monoclinic Ba2VO4 (P2_1/c, monoclinic) | r²SCAN+U | capacity on filling it with Li: 68 mAh/g